Computed values

transition-state theory on ωB97M-V//r2SCAN+rVV10 gives the reaction O-H* + Hf(MeCp)2Me2 → O-Hf(MeCp)2Me* + CH4 (Hf(MeCp)2Me2 = dimethylbis(methylcyclopentadienyl)hafnium) at a full inhibitor layer of bis(dimethylamino)dimethylsilane (bound by SiMe2(NMe2)2 + H* → SiC4H12N* + C2H7N; 1.7 per nm²) on a-HfO₂ slab with 6.7 surface OH per nm² (cell footprint 1.19 nm², gas pressure set to 10 Pa) (remark: not checked against measurements; crowded by its periodic images; one patch of a glass that a learned potential made; with estimated vibrations) a log10 of the site-normalized net reaction rate in s⁻¹ at 150 °C, with competing channels neglected of -13.8, a log10 of the site-normalized net reaction rate in s⁻¹ at 250 °C, with competing channels neglected of -11.8 and a log10 of the site-normalized net reaction rate in s⁻¹ at 350 °C, with competing channels neglected of -10.4.

transition-state theory on ωB97M-V//r2SCAN+rVV10 predicts that the reaction [C11H19O2]* + HfCl4 → Cl* + [C11H19O2]HfCl3 at a full inhibitor layer of 2,2,6,6-tetramethyl-3,5-heptanedione (enol) (bound by Hthd + OH* → C11H19O2* + H2O; 1.4 per nm²) on amorphous SiO2 with 4.1 OH per nm² (1.45 nm² cell, gas at 10 Pa) (remark: not checked against measurements; an unconfirmed saddle; one patch of a glass that a learned potential made; the reference layer relaxed to a lower form; the slab has a lower form; with estimated vibrations) has a log10 of the site-normalized net reaction rate in s⁻¹ at 150 °C, with competing channels neglected of -15.3, a log10 of the site-normalized net reaction rate in s⁻¹ at 250 °C, with competing channels neglected of -12.6 and a log10 of the site-normalized net reaction rate in s⁻¹ at 350 °C, with competing channels neglected of -10.7.